Simulation summary

Compound & Symmetry & Case & Theory & Remark & Result \\
\hline
Mg2Ta2Ir3 & R-3m & Ag substituting for Ir (11-fold site), 1 in 12 & r²SCAN+SOC & doubtful: it includes the strain energy of another functional's geometry & substitutional energy 2.68 eV \\
MnGe2 & I4/mcm & - & GGA-PBEsol & - & a-axis length 5.852 angstrom; c-axis lattice parameter 4.938 angstrom \\
tetragonal PtTe & P4$_{2}$/mmc, no. 131 & (101)-oriented surface, 3.4 Å film & optB88-vdW & - & vacuum work function 5.70 eV \\
monoclinic Ba$_{3}$Hg$_{10}$In & C2/m, no. 12 & Sn substitutional on Hg ($\mathrm{Sn_{Hg}}$) (10-fold site), 1 in 20 & GGA-PBEsol & - & substitutional energy -0.03 eV \\
trigonal CdZn$_{5}$S$_{4}$Te$_{2}$ & P3m1, no. 156 & neutral Te-on-Zn antisite ($\mathrm{Te_{Zn}}$) (site 4 of 5), 36-atom cell & HSE & - & calculated widest DOS gap near the Fermi level E$_{F}$ 1.102 eV; calculated HOMO-LUMO energy gap ΔE$_{HL}$ 1.102 eV \\
MgZn3Sn2O8 & C2/m & neutral Sn vacancy, 28-atom cell, from the pure elements & MACE-MPA-0+D3(BJ) (machine-learned potential) & - & ΔE$_{f}$ 9.79 eV \\
HfPt2Se3Te3 & Cm & - & r²SCAN+D3(BJ) & - & calculated HOMO-LUMO energy gap ΔE$_{HL}$ 0.079 eV \\
ε-indium sulfide & - & Bi substitutional on S ($\mathrm{Bi_{S}}$), 1 in 18 & r²SCAN & doubtful: the moment doesn't fit the electron count, so bands are partly filled on this k-mesh & cell spin magnetic moment 0.750 μ_B; largest single-site spin moment (m$_{max}$) 0.213 μ_B \\
trigonal Mg$_{2}$CoBr$_{6}$ & P$\bar{3}$1m, no. 162 & ultrathin sheet, 2 layers & r²SCAN+rVV10 & - & net spin moment 0.33 Bohr magnetons per atom \\
zircon-type EuCrO$_{4}$ & - & (100)-oriented surface, 3.6 Å film & r²SCAN & - & surface formation energy 0.50 J/m^2 \\
monoclinic Hf$_{2}$ZrTiSe$_{8}$ & P2, no. 3 & ultrathin sheet, 1 layer & SevenNet-0 (machine-learned potential) & doubtful: it includes the strain energy of another functional's geometry & ΔE$_{f}$ -1.28 eV atom⁻¹ \\
HfNiGe & Pnma & - & HSE12s & - & calculated band gap E$_{g}$ 0.00 eV \\
V2WSi6 & C222 & - & DFT-LDA & - & N(E) within ~0.4 eV of E$_{F}$ 0.415 states/eV per atom \\
rhombohedral TiVO$_{3}$ & R$\bar{3}$, no. 148 & F substitutional on O ($\mathrm{F_{O}}$), 1 in 24 & HSE & - & calculated widest DOS gap near the Fermi level E$_{F}$ 1.215 eV; calculated HOMO-LUMO energy gap ΔE$_{HL}$ 1.215 eV; cell spin magnetic moment 1 μ_B; largest single-site spin moment (m$_{max}$) 2.466 μ_B \\
trigonal ScAl$_{5}$N$_{6}$ & P31m, no. 157 & (10$\bar{1}$0)-oriented surface, 4.8 Å film & HSE & - & calculated band gap E$_{g}$ 3.40 eV \\
Sc6RuP2 & P31m & Zr substituting for Sc (11-fold site), 1 in 18 & PET-OMat-S (machine-learned potential) & - & substitutional energy 0.03 eV \\
monoclinic Sc$_{2}$Zr$_{3}$C$_{4}$ & C2/m, no. 12 & Hf substitutional on Zr ($\mathrm{Hf_{Zr}}$) (6-fold site), 1 in 9 & GGA-PBEsol & - & substitutional energy -0.13 eV \\
CsCl-type SmRh & - & - & PBEsol+DMFT & - & maximum long-time d-shell magnetic moment in the paramagnetic phase 0.099 μ_B; maximum instantaneous local moment of a d shell 1.199 μ_B \\
orthorhombic Bi$_{2}$SSe$_{2}$ & Pnma, no. 62 & (001)-oriented surface, 5.8 Å film & GGA-PBEsol & - & surface formation energy 0.37 J/m^2 \\
orthorhombic yttrium nickelate & - & Cr substitutional on Y ($\mathrm{Cr_{Y}}$), 1 in 8 & HSE & - & cell spin magnetic moment 11 μ_B; largest single-site spin moment (m$_{max}$) 2.585 μ_B \\
monoclinic CaAlSiO$_{4}$F & C2/c, no. 15 & Ge substitutional on Al ($\mathrm{Ge_{Al}}$), 1 in 6 & r²SCAN & - & a-axis length 6.474 angstrom; cell parameter along the b axis 8.558 angstrom; c-axis lattice parameter 6.987 angstrom; average distance from the dopant site to its 6 nearest neighbors 2.027 angstrom; change in cell volume per atom 1.962 % \\
rhombohedral lead hafnate (PbHfO$_{3}$) & R$\bar{3}$c, no. 167 & - & HSE & - & median optical transition energy 7.992 eV \\
monoclinic KN$_{2}$O$_{2}$SF$_{5}$ & P2$_{1}$/m, no. 11 & Cl substitutional on S ($\mathrm{Cl_{S}}$), 1 in 4 & DD-r²SCANH & - & calculated widest DOS gap near the Fermi level E$_{F}$ 5.234 eV; calculated HOMO-LUMO energy gap ΔE$_{HL}$ 5.234 eV; cell spin magnetic moment 1 μ_B; largest single-site spin moment (m$_{max}$) 0.486 μ_B \\
trigonal Ca$_{2}$RuZn$_{6}$ & P$\bar{3}$m1, no. 164 & (0001)-oriented surface, 5.8 Å film & GGA-PBEsol & - & vacuum work function 3.94 eV \\
tetragonal Hf$_{2}$Ni$_{2}$AlSb & I$\bar{4}$2d, no. 122 & (010)-oriented surface, 10.5 Å film & HISS+SOC & doubtful: it includes the strain energy of another functional's geometry & surface formation energy 2.18 J/m^2 \\
monoclinic Ga$_{2}$Al$_{4}$N$_{3}$P$_{3}$ & Cm, no. 8 & Fe substitutional on Ga ($\mathrm{Fe_{Ga}}$) (4-fold site), 1 in 4 & GGA-PBEsol & - & cell spin magnetic moment 3 μ_B; largest single-site spin moment (m$_{max}$) 2.431 μ_B \\
monoclinic ZnHgSe$_{2}$ & Cm, no. 8 & - & SevenNet-0+D3(BJ) (machine-learned potential) & - & ΔE$_{f}$ -0.42 eV atom⁻¹ \\
trigonal HgZn$_{3}$STe$_{3}$ & P3m1, no. 156 & (11$\bar{2}$0)-oriented surface, 6.4 Å film & BEEF-vdW & - & calculated minimum direct band gap 1.642 eV \\
CdSb2O6 & P-31m & Sn substituting for Sb, 1 in 6 & revTPSS & - & substitutional energy 1.49 eV \\
InGa3P2As2 & Pmm2 & neutral P vacancy (next to 2 Ga and 2 In), 32-atom cell & AM05 & doubtful & cell spin magnetic moment 0.485 μ_B; largest single-site spin moment (m$_{max}$) 0.091 μ_B \\
Ti8C5 & R-3m & Cl substituting for C (site 2 of 3), 5% Cl & GGA-PBEsol & - & N(E) within ~0.4 eV of E$_{F}$ 0.482 states/eV per atom \\
YScSe2 & P-3m1 & neutral Se vacancy, 36-atom cell, from the pure elements & TM & doubtful: it includes the strain energy of another functional's geometry & ΔE$_{f}$ 4.67 eV \\